Calculated properties

1. fluorinated monoclinic HfO2(-111) surface (18.3 F/nm²), C atom (bonded to 2 H and 2 C; one of 2 alike) of intact adsorbed BuSH, adsorption density 0.76 nm⁻²: r2SCAN ΔSCF on r2SCAN+rVV10 geometries (remark: its lab check passed, but had no case like this; the surface is metastable, as it has a lower form; a bond of the surface opens) C 1s binding energy (referenced to the vacuum level of the adsorbate-free surface, calibrated to one measured line) 290.65 eV
2. thermal ALD cycle Ni(Me-amd)2 → AlCl3 → H2 for Ni2Al3 on the Al-terminated (10-11) face of Ni2Al3, doses: 10 Pa for 2 s then 100 Pa for 10 s then 100 Pa for 10 s, with 5 s purges, Me-amd: N,N'-dimethylacetamidinate: a mean-field microkinetic model on rev-vdW-DF2 (worse than guessing on published processes) (remark: this model missed its lab check; growth from the precursor alone may be false; the precursor already loosens a ligand as it lands; the model has no sink for the precursor's carbon, so any that stays limits growth; saturation is unsure, as dense layers rebuild the surface; by-products leave only because the model's crowding weakens their binding; self-limited growth, off the film's composition, with solid AlN favoured; not yet steady; growth that counts as self-limited may still rise with the dose) net Al growth per cycle at 300 °C 0.00 atoms/nm², net Ni growth per cycle at 300 °C 0.72 atoms/nm²
3. Ge_ad on free-standing ML h-BN: r2SCAN+rVV10 stable defect charge q (E_F = midgap) 0.00 e
4. hydroxylated α-Al2O3(0001), with 15.3 bridging OH per nm², reaction O-H* + Al(acac)3 → O-Al(acac)2* + Hacac (first ligand exchange), 1.37 nm² cell: RPBE//r2SCAN+rVV10 (remark: r2SCAN+rVV10 missed its lab check on barriers; a higher saddle may lie on the way; other bonds change too) overall E_a (max. rise from any state to a later state, incl. desorption) 2.87 eV